Computed values

compound; case; method; remark; result
Ge(100)-(2×1), with one H on each dimer atom; "band of the C-H stretch of CH2 bonded to C and N (the higher in wavenumber of 2 such; one mode per cell) at the reacting site after the step Ge-H* + Hf(NEtMe)4 → Ge-Hf(NEtMe)3* + HNEtMe, 1.3 nm² cell"; r2SCAN+rVV10; the product may have lower forms; "average interatomic distance in the bonds that stretch 1.096 Å; Cartesian spring constant between the bonded atoms along the internuclear axis 28.9 eV/Å²"
Si(110), with one H on each top Si atom; "band of the Si-H stretch of SiH bonded to three Si (the higher in wavenumber of 2 such; one mode per cell) at the reacting site after the step Si-H* + SiMe3(NMe2) → Si-SiMe3* + HNMe2, 1.3 nm² cell"; PBEsol; the product may have lower forms; average interatomic distance in the bonds that stretch 1.502 Å
α-cristobalite SiO2(101) with a single-silanol density of 4.9 nm⁻²; band of the O-H stretch of hydrogen-bonded OH bonded to Si (one mode per cell) at the reacting site after the step O-H* + InMe3 → O-InMe2* + CH4, slab model with a cell area of 1.6 nm²; r2SCAN+rVV10; the product may have lower forms; "average interatomic distance in the bonds that stretch 0.977 Å; Cartesian spring constant between the bonded atoms along the internuclear axis 43.2 eV/Å²; d(H···O) 2.06 Å"
β-Si3N4(0001) with 6.0 NH2 and 6.0 NH per nm²; band of the symmetric N-H stretch of weakly hydrogen-bonded NH2 bonded to Si (3 modes per cell) at the reacting site before the step N-H* + Si(nPr)Cl3 → N-Si(nPr)Cl2* + HCl, 1.5 nm² cell; PBEsol; -; average interatomic distance in the bonds that stretch 1.023 Å
otherwise H-covered 4H-SiC(000-1) with bilayer steps; "band of the C-H stretch of CH bonded to three Si (one mode per cell) at the reacting site after the step SiH4(g) → SiH3* + H* (at an atom of a step's edge and the lower terrace's nearest (bare Si and bare C); with very narrow terraces), slab model with a cell area of 2.6 nm²"; r2SCAN+rVV10; the product may have lower forms; "average interatomic distance in the bonds that stretch 1.100 Å; Cartesian spring constant between the bonded atoms along the internuclear axis 29.2 eV/Å²"
AlN(10-10) fully covered with Al–NH2 and N–H groups (one adsorbate per top-layer Al or N); "band of the Al-N stretch of NH2 bonded to Al (mixed with the rock of NH2 bonded to Al; motion of the slab's own bonds; the higher in wavenumber of 2 such; one mode per cell) at the reacting site before the step N-H* + Hf(NMe2)4 → N-Hf(NMe2)3* + HNMe2, slab model with a cell area of 0.9 nm²"; rev-vdW-DF2; -; average interatomic distance in the bonds that stretch 1.844 Å
OH-covered monoclinic HfO2(-111) (2.3 terminal OH nm⁻², 2.3 bridging OH nm⁻²); band of the Hf-Cl stretch of Cl bonded to Hf (one mode per cell) at the reacting site after the step O-H* + O-HfCl3* → (O)2HfCl2* + HCl (earlier: HfCl4 binds at O-H and loses Cl as HCl), slab model with a cell area of 1.3 nm²; r2SCAN+rVV10; the product may have lower forms; "average interatomic distance in the bonds that stretch 2.349 Å; Cartesian spring constant between the bonded atoms along the internuclear axis 14.2 eV/Å²"
H/diamond(111) (one H on each outermost C); band of the antisymmetric Mo-O stretch of O bonded to Mo (one mode per cell) at the reacting site after the step C-H* + MoO2Cl2 → C-MoO2Cl* + HCl, slab model with a cell area of 0.9 nm²; PBEsol; the product may have lower forms; average interatomic distance in the bonds that stretch 1.687 Å
bare (0001)-oriented Ru; band of the B-F stretch of F bonded to B (one mode per cell) at the reacting site before the step F* + BF2* → BF3 (earlier: BF3 dissociates at its bond to F), slab model with a cell area of 1.0 nm²; rev-vdW-DF2; -; average interatomic distance in the bonds that stretch 1.330 Å
clean Si0.5Ge0.5(001)-2×1; band of the Si-H stretch of SiH bonded to Ge and two Si (one mode per cell) at the reacting site after the step AsH3(g) → AsH2* + H* (at the two atoms of one dimer (bare Si and bare Si)), slab model with a cell area of 2.5 nm²; rev-vdW-DF2; the product may have lower forms; average interatomic distance in the bonds that stretch 1.505 Å
hydroxylated α-Al2O3(0001), with 15.3 bridging OH per nm²; band of the symmetric Si-H stretch of SiH3 bonded to O (one mode per cell) at the reacting site after the step O-H* + SiH3(NSi2H6) → O-SiH3* + disilazane, 1.4 nm² cell; rev-vdW-DF2; the product may have lower forms; average interatomic distance in the bonds that stretch 1.497 Å
hydroxylated wurtzite ZnO(10-10), with 3.0 terminal OH, 3.0 bridging OH and 3.0 H2O per nm²; band of the O-H stretch of OH bonded to Zn (4 modes per cell), 1.3 nm² cell; r2SCAN+rVV10; -; "average interatomic distance in the bonds that stretch 0.961 Å; Cartesian spring constant between the bonded atoms along the internuclear axis 50.0 eV/Å²"